Simulation summary

B2 N1 Sb1 (No. 187)
functional: LDA
E_form: 1.53 eV per atom

C2 Ta1 V1 (No. 123)
functional: AM05
remark: doubtful: it includes the strain energy of another functional's geometry
E_form: -0.54 eV per atom